First-principles data

Task: estimate the LDA result for the (100) face of SiC (silicon carbide) (C2/m, #12) (film thickness 5.0 Å) (remark: doubtful: it includes the strain energy of another functional's geometry).
Answer: specific surface energy 2.00 J/m^2
When SiC (phase not stated) is measured, the mean surface energy is 2.8 J/m² (ceramic).